Computed values

[r²SCAN] hexagonal SrHgRuO5 (P6_3/m, #176): principal EFG component V_zz at the Ru site = -13.6 ×10²¹ V/m², asymmetry parameter of the electric field gradient at Ru = 0.31, Ru quadrupolar coupling magnitude = 151 MHz, max. NQR freq. (Ru) = 44.6 MHz
[HSE] C8H28Cu2N12O6S6 (P-1): theoretical direct band gap = 3.29 eV, theoretical E_gap with SO coupling = 3.28 eV
[r²SCAN+rVV10] monoclinic Cs2RbGe2Cl7 (C2/m, #12): DOS effective mass m_d* of the conduction band = 0.98 m_0, N_c at room temperature = 2.4e+19 cm^-3, energy distance from the lowest conduction band to the next = 0.00 eV, hole mass = 0.38 m_0, m*_DOS,h = 0.63 m_0, N_V (300 K) = 1.2e+19 cm^-3
[r²SCAN] tetragonal Y2Pd2Bi (P4/mbm, #127): average QTAIM charge of Y = 1.70 e, average QTAIM charge of Pd = -1.33 e, average QTAIM charge of Bi = -0.73 e
[r²SCAN] La3Ni2Ag2Si4 (Immm): average QTAIM charge of La = 1.53 e, average QTAIM charge of Ni = -0.55 e, average QTAIM charge of Ag = -0.74 e, average QTAIM charge of Si = -0.51 e
[r²SCAN] CePrO2Te (I4mm): magnitude of the Ce spin magnetic moment with spin-orbit coupling, excluding Pr 4f moments = 0.88 μB, total spin moment including spin-orbit coupling, without the Pr 4f contribution = 0.99 μB per formula unit
[HSE] cubic ordered CsIn0.5Al0.5Cl3 (Fm-3m, #225): theoretical direct band gap = 3.98 eV, theoretical E_gap with SO coupling = 3.49 eV
[r²SCAN] PdCu3Zn6 (P21/m): plasma energy ħω_p = 7.36 eV, Fermi-surface rms average of v_F = 10.3 ×10⁵ m/s, ρλ = 9.73 ×10⁻¹⁶ Ω m², lowest Drude plasma frequency = 6.58 eV, ħω_p (max) = 7.75 eV, ρλ product along the best axis = 8.94 ×10⁻¹⁶ Ω m²
[r²SCAN+U] monoclinic CaMo(BO3)2 (C2/c, #15): dE_g/dP = -0.1 meV/GPa, theoretical bandgap volume deformation potential α_V = 0.02 eV, theoretical slope of the minimum direct gap vs. ln(V/V_0) = -0.69 eV, log-log slope of magnetic moment versus volume = 0.10, bulk modulus under hydrostatic loading = 111 GPa
[HSE] orthorhombic TiIBr2 (Amm2, #38): theoretical direct band gap = 2.32 eV, theoretical E_gap with SO coupling = 2.29 eV
[r²SCAN] trigonal SrMg2P2 (P-3m1, #164): rigidity modulus = 44.8 GPa, Young's modulus E = 107 GPa, lateral contraction ratio ν = 0.19, mass density = 2.83 g/cm³, bulk modulus under hydrostatic loading = 58.2 GPa, Ranganathan–Ostoja-Starzewski anisotropy index = 0.05
[r²SCAN] MgVPt2 (P4/mmm): worst-axis ρ_0λ = 19.3 ×10⁻¹⁶ Ω m²
[r²SCAN+rVV10] cubic Ca2AgSb (Fm-3m, #225): rigidity modulus = 29.6 GPa, Young's modulus E = 72.9 GPa, lateral contraction ratio ν = 0.23, mass density = 4.92 g/cm³, bulk modulus under hydrostatic loading = 45.2 GPa, Ranganathan–Ostoja-Starzewski anisotropy index = 0.04
[r²SCAN] rhombohedral Sc3Zn7Ga2 (R-3m, #166): smallest zinc–zinc separation d_min = 2.55 Å, nearest-neighbour Zn–Ga distance = 2.59 Å, nearest-neighbour Sc–Zn distance = 2.98 Å, nearest-neighbour Sc–Ga distance = 3.02 Å
[r²SCAN] ZnSe (R3m): dE_g/dP = 66.1 meV/GPa, theoretical bandgap volume deformation potential α_V = -4.30 eV, theoretical slope of the minimum direct gap vs. ln(V/V_0) = -4.30 eV, bulk modulus under hydrostatic loading = 65.0 GPa [measured: ZnSe (zincblende, F-43m): pressure slope of the gap 70 meV/GPa (direct gap), bulk modulus 62 GPa (ultrasonic)]
[r²SCAN+rVV10] Hf2SeS3 (P-3m1): average QTAIM charge of Hf = 2.20 e, average QTAIM charge of Se = -1.01 e, average QTAIM charge of S = -1.13 e
[r²SCAN] tetragonal KGdCu2F8 (I422, #97): mean atomic volume = 13.9 A^3/atom
[r²SCAN] Ti3Fe2Ga3 (P-62m): spectral width of the hyperbolic regime = 0.00 eV, absorptive part ε_2 of the interband dielectric function averaged from 800 to 2500 nm = 41
[r²SCAN] Pd12AuB4 (Im-3): rigidity modulus = 27.9 GPa, Young's modulus E = 79.2 GPa, lateral contraction ratio ν = 0.42, mass density = 10.7 g/cm³, bulk modulus under hydrostatic loading = 164 GPa, Ranganathan–Ostoja-Starzewski anisotropy index = 6.0
[r²SCAN+rVV10] Sm2NBr2Cl (C2/m): average QTAIM charge of Sm = 1.96 e, average QTAIM charge of N = -1.76 e, average QTAIM charge of Br = -0.70 e, average QTAIM charge of Cl = -0.77 e
[r²SCAN+rVV10] monoclinic C7H4Ag2O6S (C2/c, #15): electron effective mass at 7° from the a axis = 2.6 m_0, electron effective mass m_e* along the b direction = 3.2 m_0, electron m* at 7° relative to the a–b plane normal = 14 m_0
[r²SCAN] trigonal La2Au4ZnSn (P-3m1, #164): bare intraband plasma frequency ħω_p = 4.27 eV, unscreened plasma energy (minimum over polarisation directions) = 3.58 eV, lowest plasmon frequency = 11.69 eV, plasmonic figure of merit −ε′/ε″ at 633 nm = 0.19, solar energy absorption of an opaque layer = 40 %, T_lum (film thickness 10 nm) = 35 %
[r²SCAN] tetragonal RbAs4F13 (I-4, #82): average QTAIM charge of Rb = 0.95 e, average QTAIM charge of As = 2.08 e, average QTAIM charge of F = -0.71 e
[r²SCAN] tetragonal Rh3Ir4 (I4/mmm, #139): Re ε_r at 633 nm wavelength = -30, ε″(633 nm) = 39